Calculated properties

At the DFT (r2SCAN) level, Cd3Nb (space group Pm-3m) shows a density of 9.142 g/cm³, a mean distance to the nearest neighbour of 3.023 Å, a lattice constant a of 4.275 Å and a mean distance from the Cd site to its 12 nearest neighbours of 3.023 Å. Experimentally, it has a = 4.215 Å (ordered Cu3Au type).

According to DFT (r2SCAN), wurtz-stannite GaCd2AgS4 has an energy of formation of -0.7 eV/atom.